First-principles data

intermetallic Ta₃Mo₅ [Im-3m, #229], neutral H interstitial, 32 atoms/cell; GGA-PBEsol; density of states within about 0.4 eV of the Fermi energy: 0.549 states/eV per atom
Ba₂MgMoO₆ (barium magnesium molybdenum oxide) [Fm-3m, #225], Cl-on-O substitution, 1/24 substitution; HSE; theoretical E_gap (HOMO-LUMO): 0.000 eV
AgGaP₂S₆ [C2, #5], freestanding sheet, number of layers: 1; r2SCAN+D3(BJ); electron effective mass m*: 0.49 m₀
SbNbSe4 [C2/m]; r2SCAN+D3(BJ); density of states within about 0.4 eV of the Fermi energy: 0.255 states/eV per atom
Ti2VCN2 [I4/mmm], Ni substituting for V, 1 in 5; r²SCAN; density of states within about 0.4 eV of the Fermi energy: 0.386 states/eV per atom
Cu₂HfSeS₂ [P2₁/m, #11]; PET-MAD-S 1.6 (machine-learned potential); S-wave velocity of the polycrystalline material: 1.980 km/s; Debye temperature from elastic wave velocities: 241.6 K
SnGe₄ (tin germanide) [I4₁/a, #88], (100) slab, 9.2 Å thick hydrogen-passivated film; SevenNet-l3i5 (machine-learned potential); surface energy referenced to the bulk and molecular H₂: 0.526 J m⁻²
intermetallic Hf₃RuCu₂ [P4/mmm, #123]; PET-OMAD-S (machine-learned potential); ΔEf: -0.32 eV/atom
AmCl3 [P63/m], (0001) surface, 4.1 Å film; PBEsol+U; net magnetic moment μ: 1.50 μB per atom
WMo₂CrN₄ (tungsten molybdenum chromium nitride) [P3m1, #156]; HSE; ΔEf: -0.22 eV/atom
intermetallic Mn₂Fe₂Co [Fmmm, #69]; GGA-PBEsol; net magnetic moment μ: 1.59 μB per atom
intermetallic YZnIn₂ [P4/mmm, #123], Sc-on-Y substitution, 1/8 substitution; GGA-PBEsol; energy of substitution: 0.31 eV